Calculated properties

We ran r2SCAN on barium calcium germanide (Ba$_4$CaGe) in #123 and found that its largest site-resolved magnetic moment is 0.06 Bohr magnetons, its saturation magnetic polarisation J$_s$ is 0.00 T, its magnitude of the spin polarization at the Fermi level is 0.00 % and its ferromagnetic stabilization energy relative to the lowest competing magnetic order is -118 meV per magnetic atom.

When aluminum oxide (Al$_2$O$_3$) in #38 is calculated with r2SCAN, the bulk elastic modulus is 159 GPa. Experimentally, Al2O3 (phase not stated) has a bulk modulus of 252.5 GPa (isothermal).